Compound  Symmetry  Case  observed  Method  Formation energy [eV/atom]
BeGeF₄  P2₁/m  -  -  r2SCAN  -2.81
LiLa2Zn2  P4/mbm  -  -  r2SCAN  -0.20
UCoGa₅  P4/mmm  -  -  PBE  -0.32
TiTa₈Te  P4/nmm  -  -  r²SCAN+rVV10  -0.14
Cs₂Xe₆S  Fm3̄m  -  -  r2SCAN  0.09
MgCd  P-6m2  no spin  MgCd (B19, Pmma): formation enthalpy -16 kJ/mol  r2SCAN  -0.06
Ba₂PBr  R3̄m  -  -  r²SCAN+rVV10  -1.85
pyrite-type platinum dioxide  -  -  PtO2 (phase not stated): formation enthalpy -134 kJ/mol (298 K)  HSE06+D3  -0.41
nickel phosphorus triselenide  R3̄  -  -  r²SCAN+rVV10  -0.28
LaHgGa  P6₃mc  -  -  r2SCAN  -0.69
W₈Os₂C₇  R3̄m  -  -  r2SCAN  -0.05
PdNb2S5  C2/m  -  -  r²SCAN+rVV10  -1.05